Simulation summary

Crystal	Space group	Case	Theory	Remark	Result
Li4CuNCl2 (100)	#71	3.6 Å thin film	HSEsol	-	IP 5.23 eV
ZrSSe	#31	two-dimensional crystal, number of layers: 5	rVV10	doubtful	conduction band minimum below the vacuum level 5.32 eV
Sc4CoSb	C2/c	(110) surface, 12.8 Å film	r2SCAN+rVV10	-	work function Φ 3.66 eV
HfCoIn5	#123	-	HSE06	-	near-Fermi-level density of states (DOS, window half-width ≈ 0.4 eV) 0.356 states/eV per atom
Mg3CuAl3Ge2	#157	neutral Mg(i), 27-atom simulation cell, with respect to the elemental phases	PBEsol+D3(BJ)	doubtful: it includes the strain energy of another functional's geometry	defect formation energy 2.08 eV
Mn2FeCo (100)	#139	5.2 Å thin film	PBEsol	doubtful	mean nearest-neighbor separation 2.415 angstrom; extent of the slab's atomic coordinates along the surface normal 3.564 angstrom; minimum distance between any two atoms 2.393 angstrom
ordered GaP0.8Sb0.2	#82	-	r2SCAN	-	formation enthalpy -0.44 eV atom⁻¹
Sc5Pd4Al (101)	#123	9.7 Å thin film	r2SCAN+SOC	-	work function Φ 3.72 eV
Y3ZnGa3Ge2	#189	-	PBEsol	-	formation enthalpy -0.69 eV atom⁻¹
Sr2RhZn (11-20)	#160	6.5 Å thin film	HSE12s	-	work function Φ 3.00 eV
Cd3S2Se	P63mc	(10-10) surface, 3.6 Å film	HSE06	-	calculated E_gap 2.79 eV
Sc2HfInC	P4/mmm	-	r2SCAN	-	near-Fermi-level density of states (DOS, window half-width ≈ 0.4 eV) 0.388 states/eV per atom